Compound & Space group & System & Theory & Lowest optical phonon frequency at Γ (imaginary shown as negative) [cm⁻¹] & Relative permittivity ε$_{r}$ (electronic contribution, averaged over directions) & Static refractive index n(0) averaged over directions \\
\hline
rhombohedral SrBa$_{2}$H$_{3}$O$_{3}$Br$_{3}$ & R3 & -1% uniaxial strain along [11-20] & r2SCAN meta-GGA & 40.58 & 3.031 & 1.741 \\